First-principles data

compound  symmetry  system  functional  result
La₃Ag₅Zn₆  C2/m  -  MVS  DOS within ~0.4 eV of E_F 0.593 states/eV per atom
ScIr₆Si₄  P6̄m2  As replacing Si (6-fold site), 1 out of 12  HSE06  DOS within ~0.4 eV of E_F 0.211 states/eV per atom
B2 VRu  -  Hf replacing Ru, with 25% hafnium  LDA  DOS within ~0.4 eV of E_F 0.797 states/eV per atom
Ti₃NbMo₂Al₄  P1  -  r2SCAN  DOS within ~0.4 eV of E_F 0.711 states/eV per atom; energy relative to the composition-weighted average of Ti₂MoAl₂ and Nb₂MoAl₂ in their C2/m forms 1.929 meV atom⁻¹
RhPt₂Al₄  C2/m  -  optB88-vdW  DOS within ~0.4 eV of E_F 0.184 states/eV per atom
Sc3RhNi2SiGe2  Amm2  -  AM05  DOS within ~0.4 eV of E_F 0.532 states/eV per atom
YCuZn  P31m  -  r2SCAN  DOS within ~0.4 eV of E_F 0.656 states/eV per atom
Sr₂CuGa  R3m  Zr replacing Sr (site 1 of 2), 1 out of 14  rev-vdW-DF2  DOS within ~0.4 eV of E_F 0.810 states/eV per atom